TiIrSi (space group P6̄2m, hexagonal)
functional: PET-MAD-S 1.6 (machine-learned potential)
formation energy per atom: -1.08 eV/atom

WIrRhAl (space group I4/mmm)
functional: r2SCAN meta-GGA
formation energy per atom: -0.66 eV/atom